DFT results

Crystal	Space group	System	Method	Remark	Result	experiment
Cu2HgSnS4	I-42m	Pb substituting for Sn, 1 in 4	DFT-LDA	doubtful: it includes the strain energy of another functional's geometry	ΔE_sub 0.9 eV	-
Na6OTe2	P-3m1	(10-10) surface, 5.9 Å film	DFT (r2SCAN)	-	valence band maximum below the vacuum level 4.7 eV	-
Al3Ga2In3As8	Cm	Al-site Sn (site 1 of 3), 1 in 9	PET-OMat-S+D3(BJ) (machine-learned potential)	-	ΔE_sub 1.0 eV	-
Sc6As2SeS3	C2	-	DFT (r2SCAN)	-	mean density of states in a window of roughly ±0.4 eV centred on EF 0.443 states/eV per atom; Hill shear modulus 59.90 GPa; Young's modulus (Voigt–Reuss–Hill average) 148.7 GPa; mixing enthalpy with respect to Immm Sc3AsSe2 and Immm Sc3AsS2 1.946 meV/atom; ν_VRH 0.241; aggregate compressional wave velocity VP 6.385 km/s	-
AlTlRh4Sc2	P4/mmm	-	DFT (r2SCAN)	-	lattice parameter along the a axis 4.437 Å; c lattice constant 6.412 Å; density ρ 9.639 g/cm3; mean nearest-neighbor separation 2.708 Å; Tl–neighbour distance averaged over the 8 closest atoms 2.799 Å	-
Al4CuNi2 (11-20)	R-3m	4.1 Å film	DFT (r2SCAN)	-	workfunction 4.7 eV	-
Mo2W3GeSi9	Fmm2	neutral W vacancy defect (next to 10 Si), 45-atom cell, from the pure elements	PET-OMat-S (machine-learned potential)	-	defect formation energy 3.5 eV	-
RuCs2Cl5Br	I4mm	neutral Br vacancy defect, 36-atom cell, from the pure elements	DFT-LDA	doubtful: it includes the strain energy of another functional's geometry	defect formation energy 1.8 eV	-
InZn2Mg3 (110)	P4/mmm	9.2 Å film	LDA (VWN)	doubtful: it includes the strain energy of another functional's geometry	surface energy 0.9 J m⁻²	-
AuPt3Zr2Hf2	I4mm	-	r2SCAN+SOC	-	theoretical band gap Eg 0.0 eV	-
RhNb (100)	Pmma	20.4 Å film	SG4	doubtful: it includes the strain energy of another functional's geometry	surface energy 2.5 J m⁻²	-
Sn2Si7C (11-20)	R3m	7.7 Å film	rev-vdW-DF2	-	theoretical band gap Eg 0.0 eV	-
CuPt5Co4	P4/mmm	Co-site Fe (site 2 of 2), 25% Fe	r2SCAN+rVV10	-	mean density of states in a window of roughly ±0.4 eV centred on EF 0.716 states/eV per atom; spin polarisation of the electronic states near the Fermi level -54.55 %; total spin magnetic moment of the cell 11.09 μB; largest local magnetic moment (spin contribution) 3.285 μB	-
Zn4CdSe4Te (100)	I-4m2	8.2 Å film	DFT (r2SCAN)	-	valence band maximum below the vacuum level 5.7 eV	-
Cu4MnTe3Se	Cm	-	PET-OMat-S (machine-learned potential)	-	Hill shear modulus 17.11 GPa; Young's modulus (Voigt–Reuss–Hill average) 46.36 GPa; maximum phonon frequency at Γ (simulation cell) 218.7 cm-1; mixing enthalpy with respect to I-42m Cu4MnSe4 and I-42m Cu4MnTe4 3.513 meV/atom; ν_VRH 0.355; aggregate compressional wave velocity VP 3.478 km/s	-
antifluorite Mg2Si	-	Mg-site Zr, 2.5% Zr	DD-PBE0	doubtful: a hybrid seldom loses a moment, so this one has probably kept a false state from its start	theoretical maximum bandgap in the neighbourhood of the Fermi energy 0.419 eV; total spin magnetic moment of the cell 0.000 μB; largest local magnetic moment (spin contribution) 0.000 μB	undoped Mg2Si (antifluorite, Fm-3m): band gap = 0.77 eV (0 K)